First-principles data

## tetragonal vanadium boride (V3B2) [P4/mbm, no. 127], Y on the vanadium site (12-fold site), 1 in 18
HISS results
density of states within about 0.4 eV of the Fermi energy: 0.317 states/eV per atom

## tetragonal Nb8V intermetallic [I4/mmm, no. 139]
r2SCAN+SOC results
density of states within about 0.4 eV of the Fermi energy: 1.396 states/eV per atom

## VNi2 [C2/m]
PBEsol results
density of states within about 0.4 eV of the Fermi energy: 0.866 states/eV per atom

## monoclinic Pd3AgHg3 intermetallic [C2/m, no. 12]
r2SCAN results
density of states within about 0.4 eV of the Fermi energy: 0.269 states/eV per atom